With hybrid DFT (HSE06), we obtain for Zn substituting for Al in Nb6PtAl (space group Pm-3) (1 in 4) a substitution energy E_sub of 0.75 eV.
With hybrid DFT (HSE06), we obtain for Ga substituting for Sn in Sn2Ge5Si5 (space group P-4m2) (1 in 4) (remark: doubtful: it includes the strain energy of another functional's geometry) a substitution energy E_sub of 0.07 eV.
Calculations on Pd substituting for Cu (site 3 of 3) in intermetallic TiCu₃Zn₄ (space group P4/mmm) (1/12 substitution) with DFT (PBEsol) yield a substitution energy E_sub of -0.55 eV.
Calculations on Lu substituting for Y in Y2CuAs2 (space group P63/mmc) (1 in 12) with hybrid DFT (HSE06) yield a substitution energy E_sub of 0.35 eV.
Calculations on C substituting for N (site 6 of 7) in HfZr5TiN7 (space group Cm) (1 in 21) with DFT (PBEsol) yield a substitution energy E_sub of 1.71 eV.
With r²SCAN+SOC, we obtain for Ga substituting for Si (6-fold site) in MoTi₂C₂Si (space group P3m1) (1/8 substitution) (remark: doubtful: the cells may differ in a second way, such as a distortion that only some of them made, so their differences needn't come from the stated change) a substitution energy E_sub of -0.14 eV.
With hybrid DFT (HSE06), we obtain for As substituting for S in Hg₃CdSTe₃ (space group Amm2) (1/4 substitution) a substitution energy E_sub of 1.23 eV.
With SevenNet-l3i5 (machine-learned potential), we obtain for Br substituting for Se (site 3 of 3) in titanium selenide (Ti₅Se₈) (space group C2/m) (1/16 substitution) a substitution energy E_sub of 0.26 eV.
With rev-vdW-DF2, we obtain for Mg substituting for Ti in NiAs-type titanium monosulfide (1/18 substitution) (remark: doubtful: it includes the strain energy of another functional's geometry) a substitution energy E_sub of 1.68 eV.
Calculations on Br substituting for S (site 1 of 7) in Zr₂Hf₂S₇Se (space group P3m1) (1/28 substitution) with r²SCAN+D3(BJ)-ATM yield a substitution energy E_sub of 0.21 eV.
Calculations on Ta substituting for Ti (next to 1 C) in titanium gallium carbide (Ti₃GaC) (space group C2/m) (1/18 substitution) with DFT (r2SCAN) yield a substitution energy E_sub of 0.30 eV.
With DFT (r2SCAN), we obtain for Fe substituting for Ta in Ta₂O₅ (tantala) (space group Cmmm) (1/8 substitution) a substitution energy E_sub of 8.52 eV.
With PET-OMat-S (machine-learned potential), we obtain for Ta substituting for Ti (15-fold site) in intermetallic Ti₂Nb₄Co₇ (space group R3m) (1/8 substitution) a substitution energy E_sub of 0.06 eV.
Calculations on Pd substituting for Au in intermetallic AuAg₂ (space group Fddd) (1/8 substitution) with r²SCAN+SOC (remark: doubtful: it includes the strain energy of another functional's geometry) yield a substitution energy E_sub of -0.09 eV.
With HSE06+D3(BJ), we obtain for P substituting for Se (site 2 of 6) in hafnium zirconium tantalum selenide (HfZrTaSe₆) (space group P3m1) (1/24 substitution) (remark: doubtful: it includes the strain energy of another functional's geometry) a substitution energy E_sub of 2.04 eV.
Calculations on Ge substituting for Bi in Sc₂SbBi (space group Pbcm) (1/8 substitution) with DFT-LDA (remark: doubtful: it includes the strain energy of another functional's geometry) yield a substitution energy E_sub of 0.65 eV.
Calculations on Zr substituting for Ta (site 2 of 2) in tantalum tungsten molybdenum oxide (Ta₂WMoO₁₁) (space group R3m) (1/4 substitution) with r²SCAN+rVV10 yield a substitution energy E_sub of 1.37 eV.
With optPBE-vdW, we obtain for Au substituting for Zn in SrIrZn2 (space group P63/mmc) (1 in 16) (remark: doubtful: it includes the strain energy of another functional's geometry) a substitution energy E_sub of 0.00 eV.
Calculations on Cd substituting for Ga in Hf6RuGa2 (space group P-62m) (1 in 6) with DFT (PBEsol) (remark: doubtful) yield a substitution energy E_sub of 1.48 eV.
Calculations on Li substituting for Na in double perovskite LaMgNaTeO₆ (1/4 substitution) with DFT (PBEsol) yield a substitution energy E_sub of 0.11 eV.
Calculations on Ca substituting for Sn in Sr2PbO4-type cadmium stannate (1/4 substitution) with DFT-LDA (remark: doubtful: it includes the strain energy of another functional's geometry) yield a substitution energy E_sub of 1.37 eV.
Calculations on Be substituting for Pt in pyrite-type platinum pernitride (1/8 substitution) with hybrid DFT (HSE06) (remark: doubtful: it includes the strain energy of another functional's geometry) yield a substitution energy E_sub of 1.37 eV.
Calculations on In substituting for Ge in Cu2ZnGeTe4 (space group I-42m) (1 in 4) with PET-MAD-S 1.6 (machine-learned potential) yield a substitution energy E_sub of -0.92 eV.
With PET-OMat-S (machine-learned potential), we obtain for In substituting for Hf in a sheet of HfSHBr (1/9 substitution) a substitution energy E_sub of 4.18 eV.
With DFT (r2SCAN), we obtain for Ta substituting for Ti (5-fold site) in titanium phosphide (Ti₅P₃) (space group P6₃/mcm) (1/20 substitution) a substitution energy E_sub of 0.79 eV.
With SevenNet-l3i5 (machine-learned potential), we obtain for Ti substituting for Si in B2 ruthenium monosilicide (1/16 substitution) a substitution energy E_sub of -1.05 eV.
With vdW-DF2, we obtain for As substituting for Sn in barium gallium tin hydride (BaGaSnH) (space group P3m1) (1/9 substitution) (remark: doubtful: it includes the strain energy of another functional's geometry) a substitution energy E_sub of -0.40 eV.
With hybrid DFT (HSE06), we obtain for Ge substituting for P (site 2 of 2) in Al7P4As3 (space group R3) (1 in 12) (remark: doubtful: it includes the strain energy of another functional's geometry) a substitution energy E_sub of 2.88 eV.
Calculations on Zr substituting for Sc in lutetium scandium aluminum oxide (Lu₂ScAlO₆) (space group C2/m) (1/4 substitution) with vdW-DF2 (remark: doubtful: it includes the strain energy of another functional's geometry) yield a substitution energy E_sub of 2.47 eV.
Calculations on Be substituting for As (6-fold site) in alpha-As2Te3 (space group C2/m) (1 in 12) with rVV10 (remark: doubtful) yield a substitution energy E_sub of 0.49 eV.
Calculations on As substituting for Si in Ni₂La₂GeSi (space group P4mm) (1/4 substitution) with BEEF-vdW yield a substitution energy E_sub of -0.66 eV.
Calculations on Sb substituting for Cu in intermetallic Pt₂CuAl (space group P4/mmm) (1/8 substitution) with DFT (PBEsol) yield a substitution energy E_sub of 1.50 eV.